{"compound": "a-InGaZnO4 model prepared by cooling at 3 K/ps", "system": "Ga atom (bonded to 4 O; 2.69 Å from the defect) at interstitial H (charge -1; as a hydroxyl; nearest metals Ga at 2.4 Å, In at 2.7 Å, Ga at 2.7 Å, In at 2.9 Å and Ga at 3.2 Å)", "method": "HSE06 on r2SCAN geometries", "remark": "such values missed their lab check; a learned potential made the glass; it may ionize in a larger cell; metals trap two of the electrons, and in HSE06 such forms are almost never as stable as charge +1", "quadrupole coupling C_Q of ⁷¹Ga [MHz]": 12.4}